{"formula": "MgMnRh2C", "sg": "P4/mmm", "xc": "r2SCAN+SOC", "local orbital moment on Mn for spin quantisation along the c axis [Bohr magnetons]": 0.014, "local orbital moment on C for spin quantisation along the c axis [Bohr magnetons]": 0.002, "Mn orbital magnetic moment (spin quantization axis along a) [Bohr magnetons]": 0.021, "C orbital magnetic moment (spin quantization axis along a) [Bohr magnetons]": -0.001}
{"formula": "Cr2Rh5Ir", "sg": "Amm2", "xc": "r2SCAN+SOC", "Ir orbital magnetic moment (spin quantization axis along [3 0 −1]) [Bohr magnetons]": 0.061}
{"formula": "MgCrSi2O6", "sg": "No. 15", "xc": "r2SCAN+SOC", "local orbital moment on Cr with [1 0 −0.57] as the spin quantisation axis [Bohr magnetons]": -0.031}
{"formula": "MgMn3Fe3P4", "sg": "P-6m2", "xc": "r2SCAN+SOC", "local orbital moment on Mn for spin quantisation along the c axis [Bohr magnetons]": 0.022, "local orbital moment on Fe for spin quantisation along the c axis [Bohr magnetons]": 0.015, "Mn orbital magnetic moment (spin quantization axis along a) [Bohr magnetons]": 0.016, "Fe orbital magnetic moment (spin quantization axis along a) [Bohr magnetons]": 0.023}
{"formula": "Ti2CrCu", "sg": "No. 123", "xc": "r2SCAN+SOC", "local orbital moment on Cr for spin quantisation along the c axis [Bohr magnetons]": -0.013, "Cr orbital magnetic moment (spin quantization axis along a) [Bohr magnetons]": -0.010}
{"formula": "Li5MnCl8", "sg": "No. 65", "xc": "r2SCAN+SOC", "Mn orbital magnetic moment (spin quantization axis along a) [Bohr magnetons]": 0.005}
{"formula": "MnZn2", "sg": "No. 189", "xc": "r2SCAN+SOC", "local orbital moment on Mn for spin quantisation along the c axis [Bohr magnetons]": 0.009, "Mn orbital magnetic moment (spin quantization axis along a) [Bohr magnetons]": 0.007}
{"formula": "Cs3MnI5", "sg": "No. 140", "xc": "r2SCAN+SOC", "local orbital moment on Mn for spin quantisation along the c axis [Bohr magnetons]": 0.027, "Mn orbital magnetic moment (spin quantization axis along a) [Bohr magnetons]": 0.029}
{"formula": "Y2CoP", "sg": "No. 38", "xc": "r2SCAN+SOC", "local orbital moment on Co for spin quantisation along the c axis [Bohr magnetons]": 0.069}
{"formula": "MnRh2Ir", "sg": "No. 139", "xc": "r2SCAN+SOC", "local orbital moment on Mn for spin quantisation along the c axis [Bohr magnetons]": 0.050, "Mn orbital magnetic moment (spin quantization axis along a) [Bohr magnetons]": 0.045}
{"formula": "Cr2PdPt9", "sg": "No. 123", "xc": "r2SCAN+SOC", "local orbital moment on Pd for spin quantisation along the c axis [Bohr magnetons]": 0.002, "Pd orbital magnetic moment (spin quantization axis along a) [Bohr magnetons]": -0.004}
{"formula": "Fe14ZnAl", "sg": "No. 123", "xc": "r2SCAN+SOC", "local orbital moment on Zn for spin quantisation along the c axis [Bohr magnetons]": -0.002, "Zn orbital magnetic moment (spin quantization axis along a) [Bohr magnetons]": -0.002}
{"formula": "SrCrN3", "sg": "P21/m", "xc": "r2SCAN+SOC", "local orbital moment on Cr with [0.52 0 1] as the spin quantisation axis [Bohr magnetons]": -0.009, "local orbital moment on Cr with [1 0 −0.07] as the spin quantisation axis [Bohr magnetons]": -0.012}
{"formula": "CrRu2Ir", "sg": "Pnma", "xc": "r2SCAN+SOC", "Ir orbital moment for magnetization along the b axis [Bohr magnetons]": 0.011}
{"formula": "LaFeGa2", "sg": "No. 65", "xc": "r2SCAN+SOC", "local orbital moment on Fe with [1 0.58 0] as the spin quantisation axis [Bohr magnetons]": 0.054, "local orbital moment on Fe with [1 −0.10 0] as the spin quantisation axis [Bohr magnetons]": 0.053}
{"formula": "ScCrP", "sg": "P-62m", "xc": "r2SCAN+SOC", "local orbital moment on Cr for spin quantisation along the c axis [Bohr magnetons]": -0.006, "Cr orbital moment for magnetization along the b axis [Bohr magnetons]": -0.007}
{"formula": "chromium monogermanide (CrGe)", "sg": "No. 198", "xc": "r2SCAN+SOC", "local orbital moment on Cr for spin quantisation along the c axis [Bohr magnetons]": -0.011, "Cr orbital moment for magnetization along the b axis [Bohr magnetons]": -0.011}
{"formula": "AgFeP2O7", "sg": "No. 14", "xc": "r2SCAN+SOC", "local orbital moment on Fe with [1 0 0.37] as the spin quantisation axis [Bohr magnetons]": 0.015, "local orbital moment on Fe with [−0.18 0 1] as the spin quantisation axis [Bohr magnetons]": 0.014}
{"formula": "Fe2Ni8Si", "sg": "C2/m", "xc": "r2SCAN+SOC", "Fe orbital moment for magnetization along the b axis [Bohr magnetons]": 0.052, "Si orbital moment for magnetization along the b axis [Bohr magnetons]": -0.002, "local orbital moment on Fe with [−0.40 0 1] as the spin quantisation axis [Bohr magnetons]": 0.052, "local orbital moment on Si with [−0.40 0 1] as the spin quantisation axis [Bohr magnetons]": -0.002}
{"formula": "VPd9Sn2", "sg": "P4/mmm", "xc": "r2SCAN+SOC", "local orbital moment on V for spin quantisation along the c axis [Bohr magnetons]": 0.000, "V orbital magnetic moment (spin quantization axis along a) [Bohr magnetons]": 0.010}
{"formula": "HfMnRh2", "sg": "No. 123", "xc": "r2SCAN+SOC", "local orbital moment on Mn for spin quantisation along the c axis [Bohr magnetons]": 0.015, "local orbital moment on Rh for spin quantisation along the c axis [Bohr magnetons]": 0.026, "Mn orbital magnetic moment (spin quantization axis along a) [Bohr magnetons]": 0.014, "Rh orbital magnetic moment (spin quantization axis along a) [Bohr magnetons]": 0.026}
{"formula": "YTiAu4", "sg": "P4/mmm", "xc": "r2SCAN+SOC", "local orbital moment on Ti for spin quantisation along the c axis [Bohr magnetons]": 0.092}
{"formula": "ZrMnNi6", "sg": "No. 123", "xc": "r2SCAN+SOC", "local orbital moment on Mn for spin quantisation along the c axis [Bohr magnetons]": 0.015, "Mn orbital magnetic moment (spin quantization axis along a) [Bohr magnetons]": 0.013}
{"formula": "Ni5Pd2Pt2", "sg": "No. 12", "xc": "r2SCAN+SOC", "local orbital moment on Pd with [1 0 −0.57] as the spin quantisation axis [Bohr magnetons]": 0.013, "local orbital moment on Pt with [1 0 −0.57] as the spin quantisation axis [Bohr magnetons]": 0.123, "local orbital moment on Pd with [0.30 0 1] as the spin quantisation axis [Bohr magnetons]": 0.013, "local orbital moment on Pt with [0.30 0 1] as the spin quantisation axis [Bohr magnetons]": 0.119}
{"formula": "Na2MnRh2Se6", "sg": "No. 12", "xc": "r2SCAN+SOC", "local orbital moment on Mn with [1 −0.44 0.27] as the spin quantisation axis [Bohr magnetons]": 0.026, "local orbital moment on Rh with [1 −0.44 0.27] as the spin quantisation axis [Bohr magnetons]": 0.004, "local orbital moment on Mn with [1 0.69 0.59] as the spin quantisation axis [Bohr magnetons]": 0.026, "local orbital moment on Rh with [1 0.69 0.59] as the spin quantisation axis [Bohr magnetons]": 0.000}
{"formula": "TiNb3Fe8", "sg": "R3m", "xc": "r2SCAN+SOC", "local orbital moment on Ti for spin quantisation along the c axis [Bohr magnetons]": -0.023, "Ti orbital magnetic moment (spin quantization axis along a) [Bohr magnetons]": -0.020}
{"formula": "CrBr2F2", "sg": "No. 65", "xc": "r2SCAN+SOC", "local orbital moment on Cr with [0.01 1 0] as the spin quantisation axis [Bohr magnetons]": -0.030, "local orbital moment on Br with [0.01 1 0] as the spin quantisation axis [Bohr magnetons]": 0.020}
{"formula": "ZrMnAl5", "sg": "No. 123", "xc": "r2SCAN+SOC", "local orbital moment on Mn for spin quantisation along the c axis [Bohr magnetons]": 0.023, "Mn orbital magnetic moment (spin quantization axis along a) [Bohr magnetons]": 0.024}
{"formula": "CoNiPd", "sg": "No. 107", "xc": "r2SCAN+SOC", "local orbital moment on Pd for spin quantisation along the c axis [Bohr magnetons]": 0.030, "Pd orbital magnetic moment (spin quantization axis along a) [Bohr magnetons]": 0.025}
{"formula": "Na3Cd2FeO6", "sg": "C2/m", "xc": "r2SCAN+SOC", "local orbital moment on Fe with [0.33 0.08 1] as the spin quantisation axis [Bohr magnetons]": 0.007, "local orbital moment on Fe with [0.45 1 −0.26] as the spin quantisation axis [Bohr magnetons]": 0.008}
{"formula": "W2MnFe3", "sg": "No. 166", "xc": "r2SCAN+SOC", "local orbital moment on W for spin quantisation along the c axis [Bohr magnetons]": -0.017, "Mn orbital magnetic moment (spin quantization axis along a) [Bohr magnetons]": 0.006}
{"formula": "FeIr2", "sg": "Cmcm", "xc": "r2SCAN+SOC", "local orbital moment on Fe with [0 −0.31 1] as the spin quantisation axis [Bohr magnetons]": 0.098, "Fe orbital magnetic moment (spin quantization axis along a) [Bohr magnetons]": 0.086}